Simulation summary

Calculations on IrSnTe in P21/c with r2SCAN yield a mean distance between the iridium site and the 6 closest atoms of 2.664 Å.